With RPBE, we obtain for Si at the (530)[001] Σ17 symmetric tilt GB in bcc W (one solute atom per 0.88 nm²) (remark: the same calculation in r2SCAN missed its lab check) a lowest segregation energy, referenced to a substitutional site in bulk W (negative values favour segregation) of -1.17 eV.